Ir$_{2}$AgZn$_{9}$ [#123] | r2SCAN | resistivity times mean free path along worst axis 22.1 ×10⁻¹⁶ Ω m²